Q: What does PBEsol give for YScB4 [Pmmm] (1 + 1 superlattice)?
A: The bulk modulus is 184 GPa.

Task: estimate the PBEsol result for Zn$_8$S$_5$Te$_3$ [No. 156].
Answer: bulk modulus 64 GPa